Task: estimate the LDA result for Sn3ZrO8 (space group #121) (remark: doubtful: it includes the strain energy of another functional's geometry).
Answer: energy of mixing from ZrO2 and SnO2 in the P42/nmc structure -5.842 meV/atom

Task: estimate the mBEEF result for SnZrO4 (space group #88) (remark: doubtful: the cell and its end members may not have kept one structure).
Answer: energy of mixing from ZrO2 and SnO2 in the P42/nmc structure -8.884 meV/atom